{"formula": "clean InN(11-20) surface", "case": "reaction Ga(CH3)3(g) → Ga(CH3)2* + CH3* (dissociative adsorption; Ga(CH3)2 goes to the N atom and CH3 to the In atom) at two bonded surface atoms (bare In and bare N), 1.40 nm² surface cell", "xc": "r²SCAN+rVV10", "Ga-N distance at the transition state (a bond that the reaction forms) [Å]": 2.00, "C-In distance at the transition state (a bond that the reaction forms) [Å]": 2.51, "Ga-C distance at the transition state (a bond that the reaction breaks) [Å]": 2.14, "lower bound on the transition state's imaginary frequency [cm-1]": 53}